Calculated properties

Crystal & Symmetry & Case & Functional & avg. surface energy γ$_s$ [J/m2] & Average tensile surface stress (τ$_{11}$ + τ$_{22}$)/2 [N/m] \\
\hline
chalcopyrite CuGaS2 & I-42d & (101) surface, ending in Cu over S and Cu and, on the other side, ending in S over Ga, S and Ga & DFT (r2SCAN) & 0.59 & -0.1 \\
LaNi$_2$AsN (010) & Cmcm, orthorhombic & outermost layer 2 Ni, subsurface As and, on the other side, outermost layer La, subsurface 2 N & DFT (r2SCAN) & 1.05 & 0.8 \\
Pt2PdAl & Fmmm & (001) surface, ending in PtAl over PtPd and, on the other side, ending in PtPd over PtAl & DFT (r2SCAN) & 1.96 & 2.4 \\
Mn$_3$Co$_3$Ga$_2$ (100) & Pmmm, orthorhombic & outermost layer MnCoGa$_2$, subsurface Mn$_2$Co$_2$ and, on the other side, outermost layer Mn$_2$Co$_2$, subsurface MnCoGa$_2$ & DFT (r2SCAN) & 1.92 & 1.9 \\